Simulation summary

NaYSe2 (R-3m) / r2SCAN meta-GGA / K_0: 42 GPa
Zr3BeO (Cmcm) / r2SCAN meta-GGA / shear modulus: 80 GPa / Young modulus: 201 GPa
SrCaS2 (P4/mmm) / r2SCAN meta-GGA / shear modulus: 38 GPa / Young modulus: 94 GPa
lithium pyrosilicate (P-42_1m) / G0W0 with the Bethe-Salpeter equation (from r²SCAN) (remark: estimated for the indirect exciton, with the direct one at 7.31 eV) / theoretical E_g^opt (G0W0+BSE): 7.11 eV
Sr3Sn2O7 (I4/mmm) / HSE06 hybrid DFT / theoretical minimum direct band gap: 4.38 eV
Rb3In2Bi3 (Cmcm) / r²SCAN+rVV10 / elongation ratio of the Wulff shape: 1.32 / particle flatness (Wulff model): 1.719 / area fraction of the dominant facet family in the Wulff shape: 41 % / mean surface energy of the equilibrium morphology: 0.30 J/m2 / ΔE_f (5 nm particle): -0.329 eV atom⁻¹ / Wadell sphericity of the Wulff polyhedron: 0.86
Ag2CdSiTe3Se (Cm) / HSE06 hybrid DFT / theoretical band gap: 1.14 eV
CuMg2AlSe4 (I-42m) / HSE06 hybrid DFT / magnetic moment: 0.00 Bohr magnetons per atom